| Crystal | Case | Functional | Net spin on all the Ni atoms [electrons] | Net spin on all the O atoms [electrons] | Net spin on all the Zn atoms [electrons] |
|---|---|---|---|---|---|
| zinc oxide | point defect Ni$_{\mathrm{Zn}}$, charge q = 0, electron spin 1, symmetry ≈ Cs | hybrid DFT (HSE06) | 1.79 | 0.20 | 0.01 |